r²SCAN+rVV10 predicts that aluminum monoselenide (R3m) has a cell volume per atom of 25.0 A^3/atom.
r²SCAN+rVV10 gives calcium lutetium telluride (CaLu2Te4) (P2/m) a cell volume per atom of 32.9 A^3/atom.